{"formula": "4H-SiC", "sg": "P63mc", "case": "complex formed by phosphorus replacing carbon and a carbon vacancy, kk configuration on C sites, total magnetic moment 0 μ_B for q = +3 and 1 μ_B for q = +2", "xc": "HISS", "remark": "the pair isn't bound at some charges; such barriers missed their lab check, and real ones can be far lower", "Marcus capture barrier (electron capture at charge +3) [eV]": 1.30, "classical capture barrier from the configuration-coordinate curves (hole capture at charge +2) [eV]": 0.14, "Marcus capture barrier (hole capture at charge +2) [eV]": 0.15}